[hybrid DFT (HSE06)] monoclinic HfO2 in P21/c, Nb on Hf's site next to interstitial F, charge -2, spin 1, about C1 symmetry, nucleus: Hf with 7 O at 2.03 to 2.35 Å and 1 F at 2.27 Å, 3.38 Å from the atom with the most spin (remark: hardly checked against measurements for such a metal; the isotropic part lacks core polarization): ¹⁷⁷Hf A-tensor eigenvalue of smallest magnitude = 4.90 MHz, ¹⁷⁷Hf HFC principal value A_ii (second largest in magnitude) = 5.25 MHz, ¹⁷⁷Hf principal hyperfine coupling constant (largest in magnitude) = 5.43 MHz